Calculated properties

Formula  Symmetry  System  Method  Remark  Result
Lu$_2$Co$_7$  #166  -  r²SCAN  -  net spin moment 1.2 μ_B/atom
CuInSeS  #24  p-type conduction  HSE06 + spin-orbit coupling  -  S (900 K, doping 1e+18 cm⁻³) 672 μV K⁻¹; S (900 K, doping 1e+19 cm⁻³) 530 μV K⁻¹; S (900 K, doping 1e+20 cm⁻³) 335 μV K⁻¹; S (900 K, doping 1e+21 cm⁻³) 156 μV K⁻¹
La4CoC  P2/m  -  r2SCAN+rVV10  -  bare plasma frequency ω$_{pl}$ 1.64 eV; Fermi-surface rms average of v$_F$ 2.52 ×10⁵ m/s; figure of merit ρ$_{0λ}$ 49.6 ×10⁻¹⁶ Ω m²; minimum unscreened plasma frequency 1.20 eV; max. plasma freq. 2.17 eV; ρλ product along the best axis 30.0 ×10⁻¹⁶ Ω m²
CuInSe$_2$(101)/MgGeAs$_2$(101) interface, lattice match 2  -  -  r2SCAN+rVV10  -  separation work 0.80 J m⁻²; interface dipole potential step 0.11 eV
Na$_3$In$_3$IrO$_8$  #166  -  r²SCAN  -  unsigned on-site spin magnetic moment (Ir, w/ SOC) 0.03 μB; total spin magnetization with SOC 0.07 μB per formula unit
CuAu-type InGaP$_2$  -  Ce$_{\mathrm{In}}$, growth conditions most conducive to defect formation  r2SCAN with HSE06 band edges  further charges may be stable  defect formation energy E^f for a mid-gap Fermi level 2.46 eV
Ba$_2$Pd$_4$AuGe$_3$  #115  -  r²SCAN  -  principal EFG component V$_{zz}$ at the Au site 11.6 ×10²¹ V/m²; EFG asymmetry parameter η at the Au site 0.00
Bi$_3$(TeO$_6$)(BO$_3$)  #173  Pb$_{\mathrm{Bi}}$  r2SCAN with HSE06 band edges  further charges may be stable  (−1/+1) CTL above the VBM 1.11 eV; (−1/+1) CTL below the CBM 2.92 eV